First-principles data

compound	system	method	remark	result
the aqueous cleavage of the In-N bond of In(OH)2(H2O)-NHIn(OH)2(H2O) (a cluster model of InN) by HCl	3 further explicit waters, etchant at 1 mol/L, its parts already together, a path on which the metal first binds the new group	ωB97M-V/SMD//B3LYP-D4	this method missed its lab check; includes the metal's uptake of water; the metal may hold too few waters; forms with a further bridge, which can be much lower, were left out	electronic energy of the first transition state relative to the separated reactants (In-Cl forms) -147.7 kJ/mol; electronic energy of the second transition state relative to the separated reactants (In-N breaks and H transfer) -117.8 kJ/mol
water-induced Si–F bond scission in the Si(SiH3)3–F cluster model of post-halogen-etch Si in aqueous media	6 further explicit waters, in pure water, associative path	ωB97M-V/SMD//B3LYP-D4	this method missed its lab check	electronic energy of the first transition state relative to the separated reactants (Si-O forms and H transfer) -1.0 kJ/mol; electronic energy of the intermediate relative to the separated reactants (adduct) -1.0 kJ/mol
scission of the Si-N bond of SiF3-NHSiH3 (a Si3N4 model cluster) by HF2⁻ in aqueous solution	1 further explicit water, etchant at 1 mol/L, associative path	ωB97M-V/SMD//B3LYP-D4	this method missed its lab check; the vibrations don't confirm a saddle; with so few waters the separated reactants lie too high, so the etchant seems too reactive	electronic energy of the first transition state relative to the separated reactants (Si-F forms) -24.7 kJ/mol
the aqueous cleavage of the Ge-H bond of GeH3-H by OH⁻ with N(CH3)4⁺	3 further explicit waters, etchant at 1 mol/L, its parts already together, associative path	ωB97M-V/SMD//B3LYP-D4	this method missed its lab check; the vibrations don't confirm a saddle	electronic energy of the first transition state relative to the separated reactants (Ge-O forms) 56.1 kJ/mol